- TiMo3S8 (Pmm2): r2SCAN+D3(BJ)-ATM DOS near E_F (about ±0.4 eV) 0.274 states/eV per atom
- L12 Pd3Fe, Mo on the Fe site, 1 in 8: PBEsol DOS near E_F (about ±0.4 eV) 1.043 states/eV per atom, spin polarization near the Fermi level -44.05 %, maximum spin magnetic moment on a single atom 3.404 μ_B
- Sn4Se5 (I4/m): r2SCAN DOS near E_F (about ±0.4 eV) 0.427 states/eV per atom
- Sr2ZnGa4Al3 (P-4m2), neutral Ga vacancy (site 1 of 3), 30-atom cell: PBEsol DOS near E_F (about ±0.4 eV) 0.304 states/eV per atom
- Ir2RhTe6 (C2/m), Bi on the Te site (next to 3 Ir), 8.33% Bi: r2SCAN DOS near E_F (about ±0.4 eV) 0.338 states/eV per atom
- Ta2Si (I4/mcm), Li substituting for Si, 1 in 8: BEEF-vdW DOS near E_F (about ±0.4 eV) 0.607 states/eV per atom
- Rh9WSc2 (P4/mmm), Cd on the Sc site, 1 in 8: PBEsol DOS near E_F (about ±0.4 eV) 0.869 states/eV per atom
- Ru2RhAl3 (P4/mmm): optB88-vdW DOS near E_F (about ±0.4 eV) 0.576 states/eV per atom
- Ti2WPd3Ge3 (Amm2), neutral Pd vacancy (site 1 of 2), 36-atom cell: r2SCAN DOS near E_F (about ±0.4 eV) 0.688 states/eV per atom
- SnIn5Y2 (Pbam), neutral O at an interstitial site, 32-atom cell: r2SCAN+D3(BJ)-ATM DOS near E_F (about ±0.4 eV) 0.403 states/eV per atom
- Mo5Ta3 (Im-3m), neutral Ta antisite on the Mo site (next to 8 Mo), 32-atom cell: r2SCAN+SOC DOS near E_F (about ±0.4 eV) 0.573 states/eV per atom
- PtCa2SrBa (P2/m): HSE06 DOS near E_F (about ±0.4 eV) 0.659 states/eV per atom